Crystal	Space group	Functional	Remark	Highest-frequency Γ mode without LO–TO splitting [cm⁻¹]
PtLi3Sn4	P2/m	PET-OMAD-S (machine-learned potential)	doubtful: it relaxed to a cell whose proportions differ from the given one's by over 8%; without LO-TO splitting	434